Task: estimate the PBEsol+SOC result for K in Im-3m.
Answer: N(E) within ~0.2 eV of E_F 0.736 states/eV per atom and mean Fermi velocity ⟨v_F⟩ 8.364 10⁵ m/s

Q: What does PBEsol give for Nb1 Ni1 Si4 in Amm2, #38 (at p = 4 GPa)?
A: The N(E) within ~0.2 eV of E_F is 0.527 states/eV per atom.

Q: What does RPBE give for As1 Au1 Br6 Cs2 in Fm3̄m, #225 (at the lattice parameters of Cs₂AuAsCl₆)?
A: The N(E) within ~0.2 eV of E_F is 0.112 states/eV per atom.

Q: What does PBEsol give for YNiC2 in Amm2 (-3% biaxial strain in the (001) plane)?
A: The N(E) within ~0.2 eV of E_F is 0.368 states/eV per atom, the mean Fermi velocity ⟨v_F⟩ is 3.286 10⁵ m/s, the elastic strain energy is 21.04 meV atom⁻¹ and the mean biaxial stress (tension positive) is -9.796 GPa.

Task: estimate the PBEsol result for LuRu3B2 in P6/mmm (+1.5% biaxial strain in the (0001) plane).
Answer: N(E) within ~0.2 eV of E_F 0.624 states/eV per atom, elastic strain energy 7.518 meV atom⁻¹ and mean biaxial stress (tension positive) 6.682 GPa

Task: estimate the PBE result for NbPb2 in P6222.
Answer: N(E) within ~0.2 eV of E_F 0.626 states/eV per atom, Hill-averaged shear modulus G_H 44.07 GPa, VRH Young's modulus 112.6 GPa, second-order elastic constant C11 134.1 GPa, second-order elastic constant C12 47.46 GPa and second-order elastic constant C13 51.43 GPa

Task: estimate the PBEsol result for NiCoSi2 in P4/mmm (on the lattice of RuCoSi2).
Answer: N(E) within ~0.2 eV of E_F 0.622 states/eV per atom, mean Fermi velocity ⟨v_F⟩ 3.877 10⁵ m/s, orientationally averaged unscreened plasma frequency 5.340 eV, intraband plasma frequency ω_p (E ∥ ab) 5.571 eV, intraband plasma frequency ω_p (E ∥ c) 4.846 eV and ρ_0λ averaged over transport directions 8.481 10⁻¹⁶ Ω m²

Q: What does PBEsol give for Sc2TlP3 in P-6m2?
A: The N(E) within ~0.2 eV of E_F is 0.290 states/eV per atom.